Simulation summary

Within DFT (PBEsol), C1 Ge1 Si1 (Ima2, No. 46) (at p = 3 GPa) is found to have a calculated band gap of 0.00 eV.

Within HSE06 hybrid DFT, Te3 W1 (Cmcm, No. 63) is found to have a calculated band gap of 0.00 eV.